Computed values

Task: estimate the HSE06 hybrid DFT result for Ni4ZrHf [#216].
Answer: density of states within about 0.4 eV of the Fermi level 0.533 states/eV per atom

Q: What does DFT (PBEsol) give for a neutral Ta vacancy (15-fold site) in Ta4Ga2N [Pbam] (28-atom cell, from the pure elements)?
A: The formation energy is 2.66 eV.

Task: estimate the HSE06 hybrid DFT result for the (0001) surface of TaCo2Ni [R-3m] (12.3 Å film) (remark: doubtful).
Answer: work function 4.68 eV

Task: estimate the r2SCAN+D3(BJ) result for the (100) surface of RbLiZnO2 [I-4m2] (3.5 Å film).
Answer: surface energy 0.73 J/m²

Task: estimate the HSE06 hybrid DFT result for a neutral Hf vacancy (site 3 of 3) in Hf5Te8 [C2/m] (26-atom cell).
Answer: density of states within about 0.4 eV of the Fermi level 0.265 states/eV per atom

Q: What does BLYP give for the (100) surface of Hf5N4 [I4/m] (14.2 Å film)?
A: The work function is 2.01 eV.

Task: estimate the HISS result for ScIn3S6 [P21/m].
Answer: theoretical band gap 2.60 eV

Q: What does r2SCAN meta-GGA give for Mo substituting for Nb (3-fold site) in NbN [P-62m] (1 in 18)?
A: The density of states within about 0.4 eV of the Fermi level is 0.194 states/eV per atom.